Simulation summary

crystal; space group; case; theory; substitution energy [eV]
dicalcium cuprate (Ca2CuO3); Immm; substitutional Te on the Ca site, 1/10 substitution; HSE06; 5.47